DFT results

wurtzite CdO in P63mc, +4.5% biaxial strain in the (10-10) plane; DFT-HSE06; calculated bandgap 1.0 eV [lab value: CdO (Fm-3m): optical gap = 2.3 eV (undoped)]
ordered Mg0.75Cd0.25O in Cmmm, 15 GPa; DD-r2SCANH; calculated bandgap 5.8 eV
CaGeF4 in Amm2; DFT-HSE06; calculated bandgap 5.2 eV
YAuSi in P-62m; DFT-HSE06; calculated bandgap 0.0 eV